Computed values

MgZr2Ir2 (Immm) by DFT (r2SCAN) => real part of the dielectric function at 633 nm 2.8, absorptive part ε_2 of the complex permittivity for 633 nm light 15
ordered CaIn0.8Ga0.2 (P4/mmm) by DFT (r2SCAN) => real part of the dielectric function at 633 nm -12, absorptive part ε_2 of the complex permittivity for 633 nm light 12